Calculated properties

formula & method & result \\
\hline
SrPd5(10-10)/CaO(100) interface & r2SCAN+rVV10 & shortest interatomic distance across the interface 2.17 Å; interfacial dipole 2.06 eV \\
Rh(100)/AlGaN2(010) [wurtzite (10-10)] interface & r2SCAN+rVV10 & shortest interatomic distance across the interface 2.08 Å; interfacial dipole 0.317 eV \\
ZrSi2(010)/La2O2Se(01-11) interface & r2SCAN+rVV10 & shortest interatomic distance across the interface 2.19 Å; interfacial dipole 1.67 eV \\
R-3c FeBO3(10-11) on P3121 BeF2(10-10) & r2SCAN+rVV10 & shortest interatomic distance across the interface 1.63 Å; interfacial dipole -1.42 eV \\
Pd(111)/hexagonal CdSe(10-10) interface & r2SCAN+rVV10 & shortest interatomic distance across the interface 2.39 Å; interfacial dipole 0.161 eV \\
ZrH2(101)/Ba3P4(100) interface, fit 3 & r2SCAN+rVV10 & shortest interatomic distance across the interface 2.19 Å \\
P63/mmc Ti2AlN(0001) on F-43m SiGe(110) & r2SCAN+rVV10 & shortest interatomic distance across the interface 2.49 Å; interfacial dipole 0.0935 eV \\
Cu3Al(100)/PbSe(111) interface & r2SCAN+rVV10 & shortest interatomic distance across the interface 2.77 Å; interfacial dipole 0.895 eV \\
I4/mmm TiAl3(001) on P63/mmc MoSe2(0001) & r2SCAN+rVV10 & shortest interatomic distance across the interface 2.53 Å; interfacial dipole -0.226 eV \\
NiSb(10-10)/Cu6Sn5(001) interface & r2SCAN+rVV10 & shortest interatomic distance across the interface 2.46 Å; Φ(NiSb) − Φ(Cu6Sn5) 0.302 eV \\
Ta(110)/BaSiO3(001) interface & r2SCAN+rVV10 & shortest interatomic distance across the interface 2.09 Å; interfacial dipole 3.74 eV \\
Nb4AlC3(0001)/hexagonal CdS(0001)A interface & r2SCAN+rVV10 & shortest interatomic distance across the interface 2.47 Å; interfacial dipole 0.340 eV \\
Ni3Sn4(001)/CdZnTe2(001) [zincblende (100)] interface & r2SCAN+rVV10 & shortest interatomic distance across the interface 2.40 Å; interfacial dipole -0.0814 eV \\
hexagonal La(0001)/Sb2Te3(0001) interface & r2SCAN+rVV10 & shortest interatomic distance across the interface 3.02 Å; interfacial dipole -1.17 eV \\
δ-NbN(100)/Rb2Te(111) interface, fit 2 & r2SCAN+rVV10 & shortest interatomic distance across the interface 3.12 Å; interfacial dipole 1.58 eV \\
Pm-3m AuZn(111) on Pnnm InS(010) & r2SCAN+rVV10 & shortest interatomic distance across the interface 2.24 Å; interfacial dipole -1.78 eV \\